| compound | method | volume-normalised absorption cross-section of a small spherical particle in water over 400–700 nm [μm²/μm³] | volume-normalised absorption cross-section of a small spherical particle in water over 700–1350 nm [μm²/μm³] |
|---|---|---|---|
| L12 Ni$_3$Pd | r2SCAN meta-GGA | 14 | 3.2 |